Computed values

TaNb2CN2 (P-6m2), Zr(Nb) (next to 3 C and 3 N), 1 out of 16
functional: r²SCAN
lattice constant a: 3.015 Å
lattice constant c: 16.56 Å
mean distance from the doped site to its 6 nearest neighbours: 2.263 Å
change in volume per atom: 0.533 %

TaMoSi (P-62m), As(Si) (6-fold site), 1 out of 9
functional: r²SCAN
lattice constant a: 6.921 Å
lattice constant c: 3.323 Å
mean distance from the doped site to its 6 nearest neighbours: 2.460 Å
change in volume per atom: 0.532 %